Computed values

bare W(110), reaction HfCl4 → HfCl3* + Cl* at a full inhibitor layer of 1,2-ethanedithiol (bound by ethanedithiol → C2H4* + 2 S* + H2; 2.0 per nm²), less one molecule per cell,, 1.48 nm² cell, gas at 10 Pa / transition-state theory on r2SCAN+rVV10 (remark: not checked against measurements; from a constrained structure, not a true saddle; the inhibitors move aside, over an unknown barrier; the product can fall back, so it assumes a further step that takes 1 s; with estimated vibrations) / log10(r_net / s⁻¹) per site at 150 °C, competing reactions neglected -1.3 / log10(r_net / s⁻¹) per site at 250 °C, competing reactions neglected -1.0 / log10(r_net / s⁻¹) per site at 350 °C, competing reactions neglected -0.7
amorphous Ga-Zn oxide (Ga:Zn = 2:1), Ga atom (bonded to 4 O at 1.81 to 1.90 Å) (the higher in coupling of 2 such), defect-free, quenched sample 1 / HSE06 on r2SCAN geometries (remark: such values missed their lab check; a learned potential made the glass) / ⁷¹Ga quadrupole coupling constant (C_Q) 18.6 MHz
the transition state in the aqueous cleavage of the Ga-Sb bond of GaCl2(H2O)-SbH2 (a cluster model of GaSb) by H3PO4, 3 further explicit waters, etchant at 1 mol/L, direct path with no adduct; at this point: Ga-O forms, Ga-Sb breaks and 2 H transfers / B3LYP-D4/C-PCM / distance between the central Ga and the leaving Sb 2.652 Å / magnitude of the imaginary frequency ν‡ 954 1/cm / length of the forming Ga–O bond 2.037 Å / bond angle between the attacking and departing groups 90 deg
neutral C atom interacting with a neutral W atom in vacuum, lowest electronic state found, unrestricted calculation / scalar-relativistic r2SCAN / 2M_S at R = 0.5 Å 0.00 / 2M_S at R = 0.6 Å 2 / 2M_S at R = 0.7 Å 2 / 2M_S at R = 0.8 Å 2 / 2M_S at R = 0.9 Å 4 / 2M_S at R = 1.2 Å 2
indium gallium oxide (amorphous, 1 In per 1 Ga), Ga atom (bonded to 4 O; 3.60 Å from the defect) at an O vacancy holding one H (charge -1; as H on metal; the missing O was bonded to 3 In and 1 Ga; nearest metals In at 2.0 Å, Ga at 2.1 Å, In at 2.2 Å, In at 2.4 Å and Ga at 3.2 Å) / LAK on r2SCAN geometries (remark: such values missed their lab check; a learned potential made the glass; it may ionize in a larger cell; metals trap two of the electrons, and in HSE06 such forms are almost never as stable as charge +1) / ⁷¹Ga quadrupole coupling constant (C_Q) 18.6 MHz
diamond cubic Si in Fd-3m, Pt on Si's site next to interstitial H, charge -1, C1 but nearly Cs symmetry, local vibrational mode: the highest of 3, mainly a stretch of Pt-H / RPBE at r2SCAN's lattice (remark: the ground state's spin is unsure) / harmonic vibrational frequency (64-site supercell, single k-point) 1874 1/cm
free-standing (100) slab of polar orthorhombic (Pca21) Hf0.5Zr0.5O2 with 6 cation layers, polar axis c, Hf and Zr in alternate planes, with 1 × (3 O replaced by 2 N) on each face per 26 Å² cell / r2SCAN+rVV10 (remark: not checked against measurements) / interlayer separation Δz between cation planes 1 and 2 (plane 1 at the positive polar surface) 2.465 Å / interlayer separation Δz between cation planes 2 and 3 (plane 1 at the positive polar surface) 2.593 Å / interlayer separation Δz between cation planes 3 and 4 (plane 1 at the positive polar surface) 2.628 Å / interlayer separation Δz between cation planes 4 and 5 (plane 1 at the positive polar surface) 2.596 Å / interlayer separation Δz between cation planes 5 and 6 (plane 1 at the positive polar surface) 2.472 Å
c-C(C)CCCHCHCH/Ru(10-15) / rev-vdW-DF2 / net QTAIM charge on the adsorbate -1.25 e / ΔΦ (after minus before adsorption) at one adsorbate per 1.35 nm² -0.41 eV / harmonic ν_max of the adsorbate 3087 1/cm
P-substituted 3C-SiC (F-43m) at a doping level of 1.5×10²¹ atoms/cm³ (3.12% of Si lattice positions), periodically repeated neutral dopants, lattice constants fixed at the undoped r2SCAN values, no SOC / r2SCAN (remark: the same calculation in HSE06 missed its lab check) / rigid-band electron optical effective mass of the undoped host at equal carrier density 0.372 m_0 / unscreened free-carrier plasma energy from rigid filling of the undoped host's conduction bands to the same electron concentration 2.37 eV
neutral Ca atom interacting with a neutral Y atom in vacuum, pair potential normalized to the Coulomb repulsion of the bare nuclei, lowest electronic state obtained / scalar-relativistic r2SCAN (remark: not checked against measurements) / φ(r = 0.6 Å) 0.0434 / φ(r = 0.7 Å) 0.0315 / φ(r = 0.8 Å) 0.0230 / φ(r = 0.9 Å) 0.0166 / φ(r = 1 Å) 0.0121 / φ(r = 1.1 Å) 0.00893
the gas-phase reaction Zr(NMe2)4 → ZrH(NMe2)3 + MeN=CH2 / PBE0-D3(BJ) (remark: not checked against measurements) / molar enthalpy of reaction, Δ_rH_m, at 298 K 198.2 kJ mol⁻¹ / reaction entropy at 298 K and 1 bar 161 J/(mol K)
Hf(NEtMe)4 adsorbed on amorphous SiO2 with 4.1 OH per nm², undissociated, 0.69 molecules/nm² / r2SCAN+rVV10 (remark: one small patch, and a learned potential made the glass; the surface is metastable, as it has a lower form; at best metastable, as a reacted form is lower in r2SCAN+rVV10) / closest bonding distance of adsorbate Hf to surface O 2.25 Å / closest bonding distance of adsorbate N to surface Si 1.86 Å / largest Δd(Hf-N) on adsorption 0.264 Å / largest Δd(C-N) on adsorption 0.053 Å / largest Δd(C-H) on adsorption -0.012 Å
ScRh6P4 in P-6, No. 174, relaxed using the r2SCAN functional / r2SCAN+SOC / a-axis ρ₀λ figure of merit in the constant-mean-free-path approximation 62.0 ×10⁻¹⁶ Ω m² / resistivity–mean free path product for transport along c, constant-λ approximation 16.9 ×10⁻¹⁶ Ω m² / resistivity-mean free path product ρλ in the constant-λ approximation (from the orientationally averaged conductivity) 32.8 ×10⁻¹⁶ Ω m²
single Na atom on Te-deficient freestanding monolayer 1H-MoTe2, one Te atom removed from the top surface, adsorption from the upper side, relaxed / r2SCAN+rVV10 (remark: this method missed its lab check) / z − z_mid, with z_mid the mid-plane of the sheet 2.69 Å
Cu in Fm-3m, No. 225, decohesion at a (100) layer of tin atoms substituting for copper, 3.92 Sn atoms/nm² (1 per 4 primitive surface cells), charge-neutral supercell, cleaved between atomic layers 1.79 Å apart / r2SCAN / decohesion stress at 2.2 Å opening without atomic relaxation 3.61 GPa
wurtzite ZnO, gallium substitutional on zinc complexed with a zinc-site vacancy, charge +1, spin 1, about Cs symmetry, nucleus: Ga with 4 O at 1.81 to 1.90 Å, part of the defect, 4.77 Å from the atom with the most spin / r2SCAN on HSE06 geometries / ⁶⁹Ga quadrupole coupling constant -19.9 MHz / Voronoi atomic spin population ρ 0.000 electrons
the reaction SiF* + H* → HF* + Si* on Rh(211) / harmonic transition-state theory on r2SCAN+rVV10//rev-vdW-DF2 (remark: the same calculation in rev-vdW-DF2 missed its lab check on barriers; the slab's lower magnetic state isn't used) / lg(kf/s⁻¹) at 200 °C, site-normalised, unit coverages -9.6 / lg(kf/s⁻¹) at 300 °C, site-normalised, unit coverages -5.6 / lg(kf/s⁻¹) at 400 °C, site-normalised, unit coverages -2.8 / log10 kb (s⁻¹ per site, unit coverages) at 300 °C 9.8
the gas-phase ion-pair formation e⁻ + V(NMe2) → V⁺ + NMe2⁻ + e⁻ / ωB97M-V//ωB97X-D3(BJ) (remark: not checked against measurements; unsure, as CCSD(T) disagrees) / thermochemical threshold Eth(0 K) 8.94 eV
gas-phase reaction [Lu(OH)3]2 → 2 Lu(OH)3 / a collision-limit estimate on r2SCAN-D4//PBE0-D3(BJ) (remark: not checked against measurements) / upper-bound log10 k(p→∞) at 200 °C, with k in s⁻¹ -14.0 / upper-bound log10 k(p→∞) at 300 °C, with k in s⁻¹ -8.3 / upper-bound log10 k(p→∞) at 400 °C, with k in s⁻¹ -4.3
model native oxide of Cu: Cu2O(100), bridging OH coverage 5.6 per nm², reaction C5H7O2* + H2 → Hacac + H* at a full inhibitor layer of acetylacetone (enol) (bound by Hacac + OH* → C5H7O2* + H2O; 2.8 per nm²), 1.43 nm² slab cell, gas phase at 10 Pa / transition-state theory on r2SCAN+rVV10 (remark: this method missed its lab check on layers' densities and losses; a higher saddle may lie on the way) / Arrhenius activation energy of the reaction from the adsorbed state at 250 °C 0.98 eV / log10 of the forward prefactor in s⁻¹ at 250 °C, with the adsorbed state as the initial state 10.1 / common logarithm of the forward reaction rate coefficient (per second, from the adsorbed state) at 250 °C 0.6 / log10 of the rate constant of the reverse reaction in s⁻¹ at 250 °C 2.6 / log10 of the reactive uptake coefficient at 250 °C -12.1
baddeleyite-type HfO2, interstitial titanium, charge +4, atom: Hf with 7 O at 1.96 to 2.38 Å and 1 Ti at 2.62 Å, 2.6 Å from the defect / r2SCAN ΔSCF (remark: such values missed their lab check, which had only other elements; the frozen core may make Hf's shifts 10 to 20% too large) / ΔBE(Hf 4f) vs. defect-free bulk 0.97 eV / initial-state contribution to the Hf 4f core-level shift relative to the perfect crystal 1.01 eV / final-state contribution to the Hf 4f core-level shift relative to the perfect crystal -0.04 eV
an isolated pair of neutral Zr and Te atoms, lowest electronic state found, relative to the separate atoms / scalar-relativistic ωB97M-V (remark: not checked against measurements) / pair interaction energy at an interatomic distance of 1.4 Å 54.07 eV / pair interaction energy at an interatomic distance of 1.5 Å 36.72 eV / pair interaction energy at an interatomic distance of 1.6 Å 24.46 eV / pair interaction energy at an interatomic distance of 1.8 Å 8.611 eV / pair interaction energy at an interatomic distance of 2 Å 0.935 eV / pair interaction energy at an interatomic distance of 2.2 Å -2.388 eV
cubic Laves phase Au2Pb, relaxed using the r2SCAN functional / PBEsol / Sharvin conductance per unit area through the (001) plane 0.173 ×10¹⁵ S/m² / Sharvin conductance per unit area through the (110) plane 0.183 ×10¹⁵ S/m² / Sharvin conductance per unit area through the (111) plane 0.186 ×10¹⁵ S/m²
GaAs in F-43m, No. 216, ordered substitutional alloy with Zn occupying 1/8 of the Ga sites, cell formula Ga7ZnAs8, SG F-43m, charge 0, shear plane (111), shear direction [11-2], other σij = 0 / HSE06 on r2SCAN geometries (remark: on a coarse k-mesh that may miss the band edges) / HOMO–LUMO gap at the maximum r2SCAN stress (zero if the dopant introduces carriers) 0.00 eV